Crystal	Space group	System	Method	Remark	Substitutional energy [eV]
ordered In0.875Ga0.125As0.5Sb0.5	Pm	point defect P_As (site 4 of 4), 1 out of 8	LDA	doubtful: it includes the strain energy of another functional's geometry	0.0
NbFeB4	P6/mmm	point defect Ni_Fe, 1 out of 4	MACE-MPA-0 (machine-learned potential)	doubtful: it relaxed to a cell whose proportions differ from the given one's by over 8%	0.6
Heusler MnCo2Sn	-	point defect Mg_Sn, 1 out of 8	r²SCAN	-	1.2
IrIn3	P42/mnm	point defect Al_In (8-fold site), 1 out of 24	vdW-DF-C09	doubtful: it includes the strain energy of another functional's geometry	-0.5
n = 2 Ruddlesden–Popper Sr3Ti2O7	-	point defect Re_Sr (9-fold site), 1 out of 12	MACE-MPA-0+D3(BJ) (machine-learned potential)	-	8.0
La2TaIr3Si4	P-4m2	Nb substituting for Ta, 1 in 4	MS1	doubtful: it includes the strain energy of another functional's geometry	-0.1
ordered Mg0.5Cd0.25Hg0.25Se	I-42m	point defect Au_Hg, 1 out of 4	BLYP+D3	doubtful: it includes the strain energy of another functional's geometry	1.5
ordered ZnS0.25Se0.25Te0.5	R3m	point defect Br_Se (site 2 of 2), 1 out of 6	r²SCAN+D3(BJ)+SOC	doubtful: it includes the strain energy of another functional's geometry	1.6
ScAlO3 perovskite	Pnma	La substituting for Sc, 1 in 8	r²SCAN	doubtful	1.4
RuNiSi	P3m1	point defect Zn_Ni (next to 3 Ni, 6 Ru and 5 Si), 1 out of 12	r²SCAN	-	1.1
TiNb6Ga	Amm2	point defect W_Ti, 1 out of 4	r²SCAN+SOC	doubtful: it includes the strain energy of another functional's geometry	0.5
rutile-type nickel(II) fluoride	-	point defect In_Ni, 1 out of 8	GGA-PBEsol	-	-1.1
In4Ga2PAs5	C2	point defect Sn_In (next to 3 As and 1 P), 1 out of 12	r²SCAN	doubtful	1.0
double perovskite strontium aluminum niobate	-	point defect Sn_Nb, 1 out of 4	HSE	doubtful: it includes the strain energy of another functional's geometry	7.3
Sn4Ge4SSe7	Pm	Te substituting for Se (site 5 of 5), 1 in 14	LDA	doubtful: it includes the strain energy of another functional's geometry	0.5
InAl3P2As2	Cm	O substituting for P (next to 3 Al and 1 In), 1 in 8	GGA-PBEsol	doubtful: it relaxed to a cell whose proportions differ from the given one's by over 8%	-1.7